Crystal & Symmetry & Case & Theory & Remark & Formation energy [eV per atom] & expt. \\
\hline
TiSnPtSe$_{6}$ & P312, #149 & ultrathin sheet, 1-layer slab & vdW-DF3-opt2 & doubtful: it includes the strain energy of another functional's geometry & -0.47 & - \\
In$_{4}$AlPSb$_{4}$ & Imm2, #44 & - & r2SCAN meta-GGA & - & -0.25 & - \\
FeCo$_{2}$Pt & P4mm, #99 & - & r2SCAN meta-GGA & doubtful: it includes the strain energy of another functional's geometry & -0.10 & - \\
CuInSn & R-3m, #166 & - & PET-OMat-S (machine-learned potential) & - & -0.01 & - \\
Ti$_{2}$TaNb$_{3}$Mo$_{10}$ & Pmmm, #47 & - & DFT (PBEsol) & - & -0.12 & - \\
Y₂IrNiAl & Imm2 & - & HSE06 hybrid DFT & - & -0.82 & - \\
iron thiochromite (FeCr$_{2}$S$_{4}$) & C2/m, #12 & - & DFT-LDA & doubtful: it includes the strain energy of another functional's geometry & -0.87 & FeCr2S4 (daubreelite, Fd-3m): formation enthalpy -566.8 kJ/mol, or -0.8392 eV/atom (298.15 K) \\
Nb4CrN5 & I4/m & - & DFT (PBEsol) & - & -1.05 & - \\
Ba$_{2}$Ge$_{2}$As$_{3}$P & C2, #5 & - & DFT (PBEsol) & - & -0.57 & - \\
RuRh$_{3}$Al$_{8}$ & Immm, #71 & - & BEEF-vdW & - & -0.74 & - \\
MgSi$_{2}$O$_{5}$ & Cmcm, #63 & - & DFT (PBEsol) & - & -2.68 & - \\
Fe12ZnInGe2 & I4/mmm & - & r2SCAN meta-GGA & - & 0.00 & - \\
CsTaAsPO8 & Cm & - & DFT-LDA & doubtful: it includes the strain energy of another functional's geometry & -2.40 & - \\
Lu$_{4}$Sn$_{3}$GeO$_{14}$ & R-3m, #166 & - & DFT (PBEsol) & - & -2.66 & - \\
Cu$_{2}$RuPtZn & C2, #5 & - & HSE06 hybrid DFT & - & 0.01 & - \\
BaMgRu$_{2}$O$_{8}$ & I-4, #82 & - & LAK & doubtful: it includes the strain energy of another functional's geometry & -1.68 & - \\